Simulation summary

When Ti5Co4Zn (space group P4/mmm) is calculated with r2SCAN, the magnetic moment is 0.0 μB per atom.
We ran r²SCAN shifted to the HSE06 gap on CsPuF3 (space group C2/m) and found that its n (λ = 589 nm, E at 15° to a) is 1.43, its refractive index nb at 589 nm is 1.33 and its principal refractive index at 589 nm (axis inclined 42° to c) is 1.76.
We ran r²SCAN+rVV10 on tetragonal BiCa (space group No. 123) and found that its average Bader charge of Ca is 1.36 e and its average Bader charge of Bi is -1.36 e.
We ran r2SCAN on Mn2Co3Ga (space group Cmmm) and found that its Mn 3d projected DOS at the Fermi level (states/eV per Mn atom) is 0.40, its Co 3d projected DOS at the Fermi level (states/eV per Co atom) is 0.44, its Ga 4s projected DOS at the Fermi level (states/eV per Ga atom) is 0.033 and its Ga 4p projected DOS at the Fermi level (states/eV per Ga atom) is 0.15.
We ran r2SCAN on Sc3IrO7 (space group C2221) and found that its average QTAIM atomic volume of Sc is 8.6 Å3, its average QTAIM atomic volume of Ir is 11.4 Å3 and its average QTAIM atomic volume of O is 12.4 Å3.
When YScRuPt (space group P4mm) is calculated with r2SCAN, the ωp is 3.96 eV, the r.m.s. Fermi speed is 6.64 ×10⁵ m/s, the resistivity–mean free path product (ρλ) is 22.6 ×10⁻¹⁶ Ω m², the lowest free-carrier plasma energy is 3.27 eV, the maximum plasma frequency is 5.05 eV and the resistivity–mean free path product along the best axis is 15.7 ×10⁻¹⁶ Ω m².
We ran HSE06 on Ba2CaSn2Sb4 (space group C2/m) and found that its calculated band gap in the presence of spin-orbit coupling is 0.00 eV.
When monoclinic AuIr2Te3Y6 (space group No. 12) is calculated with r²SCAN+rVV10, the DOS at the Fermi level is 0.45 per eV per atom.
When tetragonal Nb4Zn5 (space group No. 139) is calculated with r2SCAN, the heat of formation is -0.1 eV/atom.
We ran r2SCAN on CsGaCr2O8 (space group P-3m1) and found that its basal-plane hole effective mass is 1.9 m_0.
We ran r2SCAN on tetragonal LaOPRu (space group No. 129) and found that its volume-specific absorption cross-section σ_abs/V of a small sphere in H₂O (400–700 nm) is 15 μm²/μm³ and its volume-specific absorption cross-section σ_abs/V of a small sphere in H₂O (700–1350 nm) is 2.5 μm²/μm³.
We ran r2SCAN on tetragonal ordered Ni3Sb0.5As0.5 (space group No. 123) and found that its per-atom electron population of the occupied As(4s) states is 1.7, its EF-referenced center of mass of the occupied As 4s partial DOS is -12.76 eV, its per-atom electron population of the occupied As(4p) states is 3.7 and its EF-referenced center of mass of the occupied As 4p partial DOS is -5.77 eV.
We ran r2SCAN on LaNiRhGaSn (space group P4/nmm) and found that its per-atom electron population of the occupied La(5d) states is 2.1, its EF-referenced center of mass of the occupied La 5d partial DOS is -2.44 eV, its per-atom electron population of the occupied La(4f) states is 0.2, its EF-referenced center of mass of the occupied La 4f partial DOS is -1.69 eV, its per-atom electron population of the occupied Ni(3d) states is 8.9 and its EF-referenced center of mass of the occupied Ni 3d partial DOS is -1.66 eV.
We ran r²SCAN+rVV10 on tetragonal AgBaSb2 (space group No. 129) and found that its volume-specific absorption cross-section σ_abs/V of a small sphere in H₂O (400–700 nm) is 24 μm²/μm³ and its volume-specific absorption cross-section σ_abs/V of a small sphere in H₂O (700–1350 nm) is 4.4 μm²/μm³.
When MnTiSe3 (space group C2/m) is calculated with r2SCAN, the Vzz(Mn) is 2.03 ×10²¹ V/m², the (Vxx − Vyy)/Vzz at the Mn site is 0.15, the magnitude of CQ(Mn) is 16.2 MHz, the highest nuclear quadrupole resonance frequency of manganese is 4.84 MHz, the Vzz(Ti) is 0.68 ×10²¹ V/m² and the (Vxx − Vyy)/Vzz at the Ti site is 0.23.
We ran r2SCAN on orthorhombic B4Co5Y2 (space group No. 69) and found that its reflectance at a wavelength of 450 nm is 44 %, its reflectance at a wavelength of 550 nm is 49 %, its reflectance at a wavelength of 633 nm is 53 % and its reflectance at a wavelength of 650 nm is 53 %.
When tetragonal GaMn3Pt4 (space group No. 139) is calculated with r2SCAN, the magnitude of the Mn spin magnetic moment with spin-orbit coupling is 4.04 Bohr magnetons.
We ran r2SCAN on monoclinic Al3Mg7 (space group No. 12) (remark: metallic, and in good metals electrons carry most of the heat) and found that its ratio of bulk to shear moduli (K/G) is 1.70, its longitudinal speed of sound is 6.62 km/s, its transverse wave speed cT is 3.80 km/s, its average speed of sound is 4.22 km/s, its TD is 461 K and its minimal lattice thermal conductivity (k_min) is 1.1 W/(m K).
When hexagonal ErPtSn (space group No. 189) is calculated with r2SCAN, the Er 5d projected DOS at the Fermi level (states/eV per Er atom) is 0.34, the Pt 5d projected DOS at the Fermi level (states/eV per Pt atom) is 0.14, the Sn 5s projected DOS at the Fermi level (states/eV per Sn atom) is 0.026 and the Sn 5p projected DOS at the Fermi level (states/eV per Sn atom) is 0.17.
We ran r2SCAN on triclinic Au5Ga2Zn5 (space group No. 2) and found that its DOS at the Fermi level is 0.28 per eV per atom.
We ran r2SCAN on hexagonal AlBC (space group No. 187) and found that its imaginary part of the dielectric constant due to interband transitions at 0.5 eV is 0.78, its imaginary part of the dielectric constant due to interband transitions at 0.75 eV is 3.0, its imaginary part of the dielectric constant due to interband transitions at 1 eV is 5.2, its imaginary part of the dielectric constant due to interband transitions at 1.25 eV is 8.2, its imaginary part of the dielectric constant due to interband transitions at 1.5 eV is 20 and its imaginary part of the dielectric constant due to interband transitions at 2 eV is 22.
When triclinic Br8Cu2HfTl (space group No. 2) is calculated with r²SCAN+rVV10, the magnetic moment is 0.0 μB per atom.
When cubic AmEuO6TiZr (space group No. 216) is calculated with r²SCAN+U, the volume is 13 A^3/atom.
We ran r2SCAN on Pd2Hg5 (space group P4/mbm) and found that its Vzz(Pd) is -2.12 ×10²¹ V/m², its (Vxx − Vyy)/Vzz at the Pd site is 0.68, its magnitude of CQ(Pd) is 33.9 MHz and its highest nuclear quadrupole resonance frequency of palladium is 9.45 MHz.